DFT results

[optB88-vdW] rock-salt ZnO: E − E_WZ = 75.18 meV/atom
[LDA] BeO (Fm-3m): E − E_WZ = 426.8 meV/atom
[r2SCAN+D4] hexagonal CdS (P6_3/mmc): E − E_WZ = 108.5 meV/atom
[LAK] zinc-blende ZnSe (F-43m): E − E_WZ = -4.78 meV/atom
[revPBE] 3C-SiC (F-43m) (remark: doubtful: it includes the strain energy of another functional's geometry): E − E_WZ = -2.41 meV/atom
[LDA] CdTe (P63/mmc) (remark: doubtful: it includes the strain energy of another functional's geometry): E − E_WZ = 132.6 meV/atom
[PET-OMat-S (machine-learned potential)] NaCl-type CdSe: E − E_WZ = 142.4 meV/atom
[rev-vdW-DF2] cubic BN (F-43m): E − E_WZ = -19.01 meV/atom